Simulation summary

At the DD-PBE0 on r²SCAN geometries level, an extra Ir atom in borophosphosilicate glass at a 3:2:14 ratio of B to P to Si (in charge state -1, EF = (E_VBM + E_CBM)/2, averaged over the most favourable site per cell) (remark: not checked against measurements; the glass is a bond-switching model) shows a solution energy referenced to the isolated Ir atom of -0.15 eV. At the HSE06 on r²SCAN geometries level, Ru_i in amorphous Y2O3 (in charge state +2, EF = (E_VBM + E_CBM)/2, averaged over the most favourable site per cell) (remark: not checked against measurements; a learned potential made the glass; the glass settled further in some cells) shows a solution energy referenced to the isolated Ru atom of -3.83 eV. At the PBEsol on rescaled r²SCAN geometries level, chlorine trapped by the nitrogen vacancy in CNTi2 (space group I4_1/amd) (Cl surrounded by 6 Ti + 8 C + 4 N, incl. vacancy formation, μ_Cl from gaseous Cl2, μ_N of the removed atom from elemental N) (remark: not checked against measurements) shows a heat of solution without zero-point correction of 3.33 eV and a solution energy including r2SCAN zero-point energy of 3.38 eV. At the r²SCAN+rVV10 on r²SCAN geometries level, Ta_i in amorphous InGaZnO4 (in charge state +5, EF = (E_VBM + E_CBM)/2, averaged over the most favourable site per cell) (remark: not checked against measurements; a learned potential made the glass) shows a solution energy relative to bulk Ta of -8.87 eV and a solution energy referenced to the isolated Ta atom of -17.17 eV. At the RPBE on r²SCAN geometries level, an extra V atom in amorphous Ti47N33O20 (relaxed from the largest voids, mean over sites) (remark: not checked against measurements; a learned potential made the glass; an estimate, as the glass settled further at some sites) shows a solution energy relative to bulk V of 0.58 eV. At the PBEsol on r²SCAN geometries level, the point defect Cd_W in Si2W (space group I4/mmm) (remark: not checked against measurements; may not be converged with the cell's size) shows a heat of solution of cadmium (references: bulk Cd and bulk W) of 4.68 eV. According to r2SCAN meta-GGA, the point defect I_i in Al2Pt (space group Fm-3m) (lowest-energy site, I kicks out Pt and occupies its site, I coordinated by 8 Al and 1 Pt, host Pt displaced off-lattice, I referenced to HI with H2 as by-product) (remark: not checked against measurements; the lowest interstitial has a host atom off its site, which may take a high barrier to reach; in the undisturbed crystal it would dissolve less, bind to vacancies much more strongly and perhaps move faster) has a heat of solution without zero-point correction of 2.36 eV and a solution energy E_sol including zero-point energy of 2.37 eV. According to optB86b-vdW on r²SCAN geometries, the point defect In_Hf in HfN (space group Fm-3m) (rich limits from the elemental reference phases or the onset of spontaneous vacancy formation, neglecting secondary compound phases) (remark: not checked against measurements) has a solution energy of In under Hf-rich conditions, relative to bulk In of 5.00 eV and a solution energy of In under N-rich conditions, relative to bulk In of 3.34 eV. At the optB86b-vdW on r²SCAN geometries level, interstitial Ag in ZrC (space group Fm-3m) (remark: not checked against measurements; it pushes an atom of C off its site) shows a solution energy of Ag relative to bulk Ag of 7.13 eV. At the PBEsol on r²SCAN geometries level, the point defect Ta_Ni in NiSi2 (space group Fm-3m) (rich limits from the elemental reference phases or the onset of spontaneous vacancy formation, neglecting secondary compound phases) (remark: not checked against measurements) shows a solution energy of Ta under Ni-rich conditions, relative to bulk Ta of 2.97 eV and a solution energy of Ta under Si-rich conditions, relative to bulk Ta of 1.62 eV. According to r2SCAN meta-GGA, amorphous silicon oxycarbide with 9% C and without H, containing one interstitial Co atom (in charge state +2, EF = (E_VBM + E_CBM)/2, averaged over the most favourable site per cell) (remark: not checked against measurements; the glass is a bond-switching model) has a solution energy relative to bulk Co of 3.91 eV and a solution energy referenced to the isolated Co atom of -0.72 eV. According to r²SCAN on r²SCAN+rVV10 geometries, one Ne atom in amorphous TiSi2O6 (at one cell's lowest site, centred 2.91 Å from the nearest atom of the undisturbed glass, closest contact Ne to O 3.11 Å) (remark: not checked against measurements; a learned potential made the glass; bonds of the glass change; counted from a lower form of the glass) has an energy of solution from the gas phase (negative if energetically favourable) of -0.08 eV. At the optB86b-vdW on r²SCAN geometries level, the point defect Mo_Ta in N5Ta4 (space group I4/m) (rich limits from the elemental reference phases or the onset of spontaneous vacancy formation, neglecting secondary compound phases) (remark: not checked against measurements) shows a solution energy of Mo under Ta-rich conditions, relative to bulk Mo of 1.73 eV and a solution energy of Mo under N-rich conditions, relative to bulk Mo of -0.82 eV. At the rev-vdW-DF2 on r²SCAN+rVV10 geometries level, one CO2 molecule in glassy GeSe2 (most stable site in a single supercell, center 1.73 Å from the nearest unperturbed host atom, shortest guest–host distance d(O–Se) = 3.04 Å) (remark: not checked against measurements; a learned potential made the glass; counted from a lower form of the glass) shows an energy of solution from the gas phase (negative if energetically favourable) of -0.38 eV. According to HSE06 on r²SCAN geometries, an extra Co atom in amorphous HfAl2O5 (charge +2, Fermi level at mid-gap, mean over cells' lowest sites) (remark: not checked against measurements; a learned potential made the glass) has a solution energy referenced to the isolated Co atom of -4.01 eV. According to RPBE on r²SCAN geometries, the point defect Zr_Mo in MoP (space group P-6m2) (remark: not checked against measurements) has a heat of solution of zirconium (references: bulk Zr and bulk Mo) of -0.68 eV. At the HSE06 on r²SCAN geometries level, an extra germanium atom in CH2-bridged organosilicate glass (SiCOH) with a CH2 bridge fraction of 0.25 (in charge state +1, EF = (E_VBM + E_CBM)/2, averaged over the most favourable site per cell) (remark: not checked against measurements; the glass is a bond-switching model) shows a solution energy referenced to the isolated Ge atom of -0.49 eV. At the r²SCAN+rVV10 level, one HF molecule in glassy GeS2 (most stable site in a single supercell, center 2.86 Å from the nearest unperturbed host atom, shortest guest–host distance d(H–S) = 2.09 Å) (remark: not checked against measurements; a learned potential made the glass) shows an energy of solution from the gas phase (negative if energetically favourable) of -0.49 eV and a zero-point correction to the dissolution energy of 0.05 eV. At the r²SCAN+rVV10 on rescaled r²SCAN geometries level, boron trapped by the silicon vacancy in Si2Ta (space group P6_222) (B uptake from B2H6 with H2 evolution, at a site bordered by 7 Si and 5 Ta, counting the cost of creating the vacancy by moving one Si to its elemental phase) (remark: not checked against measurements) shows a heat of solution without zero-point correction of 1.47 eV and a solution energy including r2SCAN zero-point energy of 1.08 eV. According to RPBE on r²SCAN geometries, an extra P atom in amorphous Ru50Ta50 (relaxed from the largest voids, mean over sites) (remark: not checked against measurements; a learned potential made the glass) has a solution energy relative to bulk P of -1.54 eV and an insertion energy at the transition state of the easiest hop, with respect to bulk P of -0.50 eV. According to PBEsol on r²SCAN geometries, the point defect Fe_N in NNb (space group P-6m2) (remark: not checked against measurements) has a dissolution energy of Fe with bulk Fe and N2 as reference states of 8.32 eV. According to RPBE on r²SCAN geometries, the point defect Sb_Si in IrSi (space group Pnma) (rich limits from the elemental reference phases or the onset of spontaneous vacancy formation, neglecting secondary compound phases) (remark: not checked against measurements) has a solution energy of Sb under Ir-rich conditions, relative to bulk Sb of 0.11 eV and a solution energy of Sb under Si-rich conditions, relative to bulk Sb of 1.44 eV. According to PBEsol on r²SCAN geometries, Pt_i in amorphous HfO2 (in charge state +1, EF = (E_VBM + E_CBM)/2, averaged over the most favourable site per cell) (remark: not checked against measurements; a learned potential made the glass; the glass settled further in some cells) has a solution energy relative to bulk Pt of 2.85 eV and a solution energy referenced to the isolated Pt atom of -3.57 eV. At the r2SCAN meta-GGA level, the point defect Sb_Ta in CTa2 (space group P-3m1) (remark: not checked against measurements) shows a heat of solution of antimony (references: bulk Sb and bulk Ta) of 4.22 eV.